compound; symmetry; functional; remark; directionally averaged hole effective mass (harmonic mean) [m_e]
K5SeCl3; P-62m, No. 189; revPBE; doubtful; 1.510